TaB₂ (P6/mmm, hexagonal), copper substituting for tantalum; RPBE on r²SCAN geometries (remark: not checked against measurements); solution energy of Cu relative to bulk Cu and bulk Ta: 2.01 eV
clean TiN(100), reaction Mo(NtBu)2(NMe2)2 → Mo(NtBu)2(NMe2)* + NMe2* (Mo(NtBu)2(NMe2)2 = bis(tert-butylimido)bis(dimethylamido)molybdenum) at a full inhibitor layer of 3-hexyne (bound by hexyne → C6H9* + ½ H2; 2.8 per nm²), 1.78 nm² slab cell, gas phase at 10 Pa; transition-state theory on rev-vdW-DF2//r²SCAN+rVV10 (remark: not checked against measurements; a product has no bond to the surface, and might desorb; an unconfirmed saddle; its electronic state is in doubt; other bonds change too; the inhibitors move aside, over an unknown barrier; the product can fall back, so it assumes a further step that takes 1 s; with estimated vibrations); log₁₀ of the net reaction rate per surface site (s⁻¹) at 150 °C, side reactions ignored: -29.3; log₁₀ of the net reaction rate per surface site (s⁻¹) at 250 °C, side reactions ignored: -25.9; log₁₀ of the net reaction rate per surface site (s⁻¹) at 350 °C, side reactions ignored: -24.7
bare Cu(111), reaction HfCp(NMe2)3 → Hf(NMe2)3* + C5H5* (HfCp(NMe2)3 = (cyclopentadienyl)tris(dimethylamido)hafnium), 0.88 nm² cell; rev-vdW-DF2//r²SCAN+rVV10 (remark: r2SCAN+rVV10 missed its lab check on barriers; a lower path may exist; crowded by its periodic images); energy barrier with respect to the adsorbed state: 1.06 eV; E_TS − E(separated reactants): 0.26 eV
B in place of one Ru atom in the top plane of the Al/Ru-terminated RuAl(110) surface, B relaxes off the site; rev-vdW-DF2 (remark: this method missed its lab check on pure metals); substitution energy E_sub with BH₃ gas minus 3/2 H₂ as the B reservoir and solid Ru as the Ru reservoir: -0.37 eV; solute segregation energy (zero at the corresponding site 4.2 Å deep, negative where this site is more stable): -1.47 eV
zinc-blende AlAs, zinc interstitial, q = +2, n_def = 1 × 10²⁰ cm⁻³, no scattering by free carriers; PBEsol (partly with r²SCAN force constants) + T-matrix and Boltzmann transport (remark: the same calculation in r2SCAN missed its lab check on dopants that give free carriers; the defect's scattering is probably a little low); mean inverse phonon lifetime at 0.5 THz from defect-induced force-constant changes alone: 0.0021 ns⁻¹; mean inverse phonon lifetime at 1 THz from defect-induced force-constant changes alone: 0.061 ns⁻¹; mean inverse phonon lifetime at 1.5 THz from defect-induced force-constant changes alone: 0.94 ns⁻¹; mean inverse phonon lifetime at 2 THz from defect-induced force-constant changes alone: 29 ns⁻¹; mean inverse phonon lifetime at 3 THz from defect-induced force-constant changes alone: 56 ns⁻¹; mean inverse phonon lifetime at 4 THz from defect-induced force-constant changes alone: 82 ns⁻¹
β-NiZrH (Cmcm, orthorhombic), r²SCAN meta-GGA geometry, axes labelled b, c, a from longest to shortest; PBEsol + Boltzmann transport with a constant mean free path (remark: the same calculation in r2SCAN missed its lab check; so anisotropic that a polycrystal's value can lie far from the mean); Hall carrier density at 295 K from the absolute value of the average Hall coefficient: 7.84 ×10²² cm⁻³; Hall mobility at 295 K normalized to a 1 nm mean free path: 0.763 cm²/Vs
an isolated pair of neutral Kr and W atoms, lowest electronic state found, relative to the separate atoms; scalar-relativistic PBE0 (remark: not checked against measurements); E_int at R = 0.8 Å: 556.1 eV; E_int at R = 0.9 Å: 347.1 eV; E_int at R = 1 Å: 222.1 eV
polar orthorhombic (Pca21) ZrO₂ with Ga on 3.12% of the cation sites and F on 1.56% of the anion sites, at zero stress, single quasirandom Zr₃₁GaO₆₃F supercell without domain walls, tensor axes: 1 long axis, 3 along P (P = 0 in fluorite); HSE06 (remark: not checked against measurements); d33: -1.6 pm/V; d31: -5.4 pm/V; d32: -2.4 pm/V; d15: -5.3 pm/V; d24: 7.9 pm/V; thin-film piezoelectric coefficient d33,f along c, substrate-clamped: -3.65 pm/V
absorbed moisture (a single H2O, molecular or as two -OH groups) in amorphous indium-gallium-zinc oxide with a metal atom ratio of 1:1:4, at a site beside a void where it rests at charge 0 as two hydroxyls, with O bonded to Zn at 1.97 Å, Zn at 1.98 Å, Zn at 2.00 Å, and O bonded to Zn at 1.88 Å, Zn at 2.10 Å, Ga at 2.14 Å; HSE06 (relaxed in HSE06) (remark: a learned potential made the glass; not checked against measurements, and a related check on crystals missed; one site in one model; includes a lasting rearrangement of the glass; the glass itself moved as HSE06 relaxed it); relative energy of the two-OH form (intact molecule taken as zero): -0.29 eV
polar orthorhombic (Pca21) HfO2 with Ce on 6.25% of the cation sites, (001) film at +2% biaxial strain, one quasi-random Hf30Ce2O64 cell, single domain, axis 1 the long one and 3 along the polarization as counted from fluorite; r²SCAN (remark: not checked against measurements); elastic tensor component C44: 87 GPa; elastic tensor component C55: 60 GPa; elastic tensor component C66: 101 GPa
polar orthorhombic (Pca21) ZrO2 with Ti on 6.25% of the cation sites, (001) film at +3% biaxial strain, one quasi-random Zr30Ti2O64 cell; r²SCAN+rVV10; ⟨Z*⟩ of Ti: 5.32 e; ⟨Z*⟩ of Zr: 5.40 e; ⟨Z*⟩ of O: -2.70 e
monoclinic ZrO₂, lithium substituting for zirconium, overall spin moment 1 μB when the defect charge is -2, 0 μB when it is -3; DD-r²SCAN (remark: one charge is never the lowest (negative U); the host also self-traps holes; from an extrapolated curve; such barriers missed their lab check, and real ones can be far lower); classical thermal barrier for hole capture from the 1D configuration-coordinate model, starting charge state -3: 0.02 eV; Marcus-theory energy barrier to hole capture, initial charge -3: 0.01 eV
Al₂Zr₃ (P4₂/mnm, tetragonal), r²SCAN geometry; HSE06; average Fermi velocity: 2.94 ×10⁵ m/s
4H hexagonal SrTiO3, stress-free; HSE06 on r²SCAN+rVV10 geometries (remark: not checked against measurements; the 4H hexagonal cell's phonons weren't tested); energy above the perovskite phase: 389.4 meV per formula unit
reaction Ru(tmm)* → Ru(CH2C(CH)CH2)* + H* on Ru(10-15), tmm: trimethylenemethane; rev-vdW-DF2 (remark: this method missed its lab check); E_a from the adsorbed reactant: 0.62 eV
aqueous-phase rupture of the Si–O linkage by HF in zirconium silicate modeled as the cluster Si(OH)₃-OZr(OH)₃, 3 extra explicit H2O, [etchant] = 1 M, associative alternative to the lowest pathway found; ωB97M-V/SMD//B3LYP-D4 (remark: this method missed its lab check; the metal has fewer neighbors than in many solids, so may react far more easily than its film; the metal may hold too few waters; forms with a further bridge, which can be much lower, were left out); overall free-energy barrier ΔG‡ (25 °C, largest climb from the reactants or any earlier minimum): 68.1 kJ/mol